Computed values

According to rev-vdW-DF2, Zn_Ni^× in tetragonal NiZnAs (P4/nmm, no. 129) (24-atom cell) has a DOS near E_F (about ±0.4 eV) of 0.370 states/eV per atom.

According to mBEEF, cubic Fe5Si3 (Im-3m, no. 229) has a DOS near E_F (about ±0.4 eV) of 0.342 states/eV per atom, a spin polarization around the Fermi energy of 87.94 % and a largest local magnetic moment (spin contribution) of 2.778 Bohr magnetons. As measured, Fe5Si3 (Mn5Si3 type, P63/mcm) has an ordered moment of 1.55 μB (for Fe, other of two inequivalent Fe sites).

At the r2SCAN-L level, Au_Al in hcp aluminum (1 in 36) (remark: doubtful) shows a DOS near E_F (about ±0.4 eV) of 0.381 states/eV per atom.

At the WC level, Ni_Mn (site 1 of 2) in hexagonal Mn (manganese) (P63/mmc, no. 194) (16.7% Ni) (remark: doubtful: the average over energy may be far from the value at the Fermi level itself, and can even change the other way) shows a DOS near E_F (about ±0.4 eV) of 1.386 states/eV per atom.

At the hybrid DFT (HSE06) level, V_Sc^× (next to 5 Bi and 1 Te) in tetragonal Sc5Bi4Te (I4/m, no. 87) (30-atom cell) shows a DOS near E_F (about ±0.4 eV) of 0.142 states/eV per atom.

At the r2SCAN+SOC level, Ru2Al11Pb (Imm2) (close pair) shows a DOS near E_F (about ±0.4 eV) of 0.330 states/eV per atom.

According to hybrid DFT (HSE06), N_O in anti-CdI2-type dititanium oxide (P-3m1, no. 164) (11.1% N) has a DOS near E_F (about ±0.4 eV) of 0.237 states/eV per atom.

According to DFT (PBEsol), Nb_Ta^× (site 2 of 2) in trigonal TaNb2CN2 (P3m1, no. 156) (48-atom cell) has a DOS near E_F (about ±0.4 eV) of 0.318 states/eV per atom.

According to hybrid DFT (HSE06), Au_Si in tetragonal Ta2Si (ditantalum silicide) (I4/mcm, no. 140) (1 in 8) has a DOS near E_F (about ±0.4 eV) of 0.452 states/eV per atom.

At the r2SCAN+rVV10 level, tetragonal Mg4RhCu3 (P4/mmm, no. 123) shows a DOS near E_F (about ±0.4 eV) of 0.378 states/eV per atom.

At the DFT (r2SCAN) level, W_Mn in cubic MnAl12 (Im-3, no. 204) (1 in 4) shows a DOS near E_F (about ±0.4 eV) of 0.282 states/eV per atom.

At the DFT (r2SCAN) level, tetragonal Ru3CuAl4 (P4/mmm, no. 123) shows a DOS near E_F (about ±0.4 eV) of 0.379 states/eV per atom.

At the rVV10 level, Na_Hf (13-fold site) in tetragonal Hf3Te2 (I4/mmm, no. 139) (1 in 15) shows a DOS near E_F (about ±0.4 eV) of 0.574 states/eV per atom.

According to DFT (r2SCAN), Cl_O (site 2 of 3) in monoclinic WPO5 (C2/c, no. 15) (1 in 20) has a DOS near E_F (about ±0.4 eV) of 0.421 states/eV per atom.

According to DFT (PBEsol), Rh_Al^× in tetragonal NbRh2Al (P4/mmm, no. 123) (32-atom cell) has a DOS near E_F (about ±0.4 eV) of 0.667 states/eV per atom.

At the r2SCAN+rVV10 level, V_Co^× in tetragonal ScCo4Al8 (I4/mmm, no. 139) (26-atom cell) shows a DOS near E_F (about ±0.4 eV) of 0.554 states/eV per atom.

According to TM, AlB2-type yttrium diboride (P6/mmm, no. 191) has a DOS near E_F (about ±0.4 eV) of 0.335 states/eV per atom.

According to DFT (PBEsol), potarite (PdHg) (P4/mmm) has a DOS near E_F (about ±0.4 eV) of 0.292 states/eV per atom, a VRH shear modulus G of 39.11 GPa, an E_VRH of 107.7 GPa, an elastic modulus C11 of 200.4 GPa, an elastic modulus C12 of 103.1 GPa and an elastic modulus C13 of 131.1 GPa.

According to DFT (PBEsol), a neutral Ti vacancy in TiTa3Nb2C3 (P3m1) (36-atom cell) has a DOS near E_F (about ±0.4 eV) of 0.515 states/eV per atom.

At the DFT (r2SCAN) level, tetragonal Ag8As (I4/mmm, no. 139) shows a DOS near E_F (about ±0.4 eV) of 0.288 states/eV per atom.

According to DFT (r2SCAN), Te substituting for S (site 2 of 4) in VSn2NbS8 (P2/m) (1 in 16) has a DOS near E_F (about ±0.4 eV) of 0.190 states/eV per atom, a spin polarization around the Fermi energy of 70.44 %, a net spin magnetisation per cell of 3.973 Bohr magnetons and a largest local magnetic moment (spin contribution) of 1.657 Bohr magnetons.

At the DFT (PBEsol) level, Sn_In in tetragonal Mg2Ag2In (P4/mbm, no. 127) (1 in 6) (remark: doubtful) shows a DOS near E_F (about ±0.4 eV) of 0.278 states/eV per atom.

At the r2SCAN+SOC level, tetragonal Mg2Pt9Sb (P4/mmm, no. 123) shows a DOS near E_F (about ±0.4 eV) of 0.587 states/eV per atom.

At the DFT (LDA) level, a neutral Pd vacancy in L12 YPd3 (Pm-3m) (32-atom cell) shows a DOS near E_F (about ±0.4 eV) of 0.543 states/eV per atom.

At the DFT (r2SCAN) level, Pt_Ni in trigonal PdCo2NiGe2 (P3m1, no. 156) (1 in 6) (remark: doubtful: the cells may differ in a second way, such as a distortion that only some of them made, so their differences needn't come from the stated change) shows a DOS near E_F (about ±0.4 eV) of 0.488 states/eV per atom, a spin polarization around the Fermi energy of -31.72 %, a net spin magnetisation per cell of 16.35 Bohr magnetons and a largest local magnetic moment (spin contribution) of 1.692 Bohr magnetons.

At the EV93 level, a neutral Al vacancy (site 2 of 2) in Ir5GaAl4 (P4/mmm) (40-atom cell) shows a DOS near E_F (about ±0.4 eV) of 0.160 states/eV per atom.

According to r2SCAN+SOC, hexagonal ZrNi2Sb (P63/mmc, no. 194) has a DOS near E_F (about ±0.4 eV) of 0.600 states/eV per atom.

According to hybrid DFT (HSE06), rhombohedral Zr2ZnGa3 (R-3m, no. 166) has a DOS near E_F (about ±0.4 eV) of 0.382 states/eV per atom.

At the optPBE-vdW level, V_Ta^× in cubic TaFe4Au (F-43m, no. 216) (24-atom cell) shows a DOS near E_F (about ±0.4 eV) of 0.892 states/eV per atom, a spin polarization around the Fermi energy of -24.23 %, a net spin magnetisation per cell of 31.25 Bohr magnetons and a largest local magnetic moment (spin contribution) of 2.106 Bohr magnetons.

According to OFR2, V_As^× (next to 2 Hf, 3 La and 1 Zn) in monoclinic LaZnHfAs3 (P21/m, no. 11) (24-atom cell) has a DOS near E_F (about ±0.4 eV) of 0.190 states/eV per atom.

At the hybrid DFT (HSE06) level, V_Si^× (5-fold site) in tetragonal CaNiSi3 (I4mm, no. 107) (25-atom cell) shows a DOS near E_F (about ±0.4 eV) of 0.219 states/eV per atom.

At the DFT (PBEsol) level, orthorhombic YbAgSe2 (P212121, no. 19) (remark: doubtful: two programs disagree under PBEsol) shows a DOS near E_F (about ±0.4 eV) of 2.967 states/eV per atom.